Computed values

Within r2SCAN, Y2Cu2Ga3 [Cmcm] is found to have an average Bader volume per Y atom of 16.0 Å³, an average Bader volume per Cu atom of 16.8 Å³ and an average Bader volume per Ga atom of 21.5 Å³. Within r2SCAN, KNa7Pb2O7 [P21/c, No. 14] is found to have an average Bader volume per K atom of 19.4 Å³, an average Bader volume per Na atom of 9.2 Å³, an average Bader volume per Pb atom of 25.1 Å³ and an average Bader volume per O atom of 20.1 Å³. Within r²SCAN+rVV10, Tl5Br4Cl [Immm, No. 71] is found to have an average Bader volume per Tl atom of 32.7 Å³, an average Bader volume per Br atom of 38.7 Å³ and an average Bader volume per Cl atom of 33.1 Å³. Within r2SCAN, YIn5 [Cmmm, No. 65] is found to have an average Bader volume per Y atom of 17.9 Å³ and an average Bader volume per In atom of 26.6 Å³. Within r2SCAN, TlCoPaS3 [Cmcm] is found to have an average Bader volume per Tl atom of 29.6 Å³, an average Bader volume per Co atom of 12.9 Å³, an average Bader volume per Pa atom of 19.0 Å³ and an average Bader volume per S atom of 26.3 Å³. Within r2SCAN, Sr3Ga2Al2 [C2/m, No. 12] is found to have an average Bader volume per Sr atom of 22.6 Å³, an average Bader volume per Ga atom of 41.6 Å³ and an average Bader volume per Al atom of 29.1 Å³. Within r2SCAN, FrRa2Nb3O10 [P4/mmm, No. 123] is found to have an average Bader volume per Fr atom of 37.6 Å³, an average Bader volume per Ra atom of 23.6 Å³, an average Bader volume per Nb atom of 9.7 Å³ and an average Bader volume per O atom of 14.6 Å³. Within r2SCAN, Ag2CuAl [P4mm, No. 99] is found to have an average Bader volume per Ag atom of 18.0 Å³, an average Bader volume per Cu atom of 15.7 Å³ and an average Bader volume per Al atom of 8.8 Å³. Ba4Co6F19 [C2, No. 5] was studied in r²SCAN+U, where its average Bader volume per Ba atom equals 23.4 Å³, its average Bader volume per Co atom equals 9.6 Å³ and its average Bader volume per F atom equals 13.9 Å³. Ca2Rh3CuGe4 [P-4m2, No. 115] was studied in r2SCAN, where its average Bader volume per Ca atom equals 13.5 Å³, its average Bader volume per Rh atom equals 21.5 Å³, its average Bader volume per Cu atom equals 15.1 Å³ and its average Bader volume per Ge atom equals 18.0 Å³. Ca3Au9Ga2 [Pnnm, No. 58] was studied in r2SCAN, where its average Bader volume per Ca atom equals 13.7 Å³, its average Bader volume per Au atom equals 23.9 Å³ and its average Bader volume per Ga atom equals 14.9 Å³. Within r2SCAN, La2W2O7(TeO3)2 [P-1] is found to have an average Bader volume per La atom of 17.9 Å³, an average Bader volume per W atom of 9.3 Å³, an average Bader volume per Te atom of 17.9 Å³ and an average Bader volume per O atom of 14.1 Å³. BaSm2CoO5 [Immm, No. 71] was studied in r²SCAN+U, where its average Bader volume per Ba atom equals 23.8 Å³, its average Bader volume per Sm atom equals 15.2 Å³, its average Bader volume per Co atom equals 8.9 Å³ and its average Bader volume per O atom equals 13.5 Å³. La2Th5O13 [R3m, No. 160] was studied in r2SCAN, where its average Bader volume per La atom equals 20.6 Å³, its average Bader volume per Th atom equals 17.2 Å³ and its average Bader volume per O atom equals 14.2 Å³. Sr3Ga3TaSi2O14 (strontium tantalum gallium silicate) [P321, No. 150] was studied in r2SCAN, where its average Bader volume per Sr atom equals 17.2 Å³, its average Bader volume per Ga atom equals 8.1 Å³, its average Bader volume per Ta atom equals 8.8 Å³, its average Bader volume per Si atom equals 2.9 Å³ and its average Bader volume per O atom equals 15.2 Å³. Within r2SCAN, K2Ti4O9 (potassium tetratitanate) [C2/m, No. 12] is found to have an average Bader volume per K atom of 19.2 Å³, an average Bader volume per Ti atom of 7.1 Å³ and an average Bader volume per O atom of 14.5 Å³.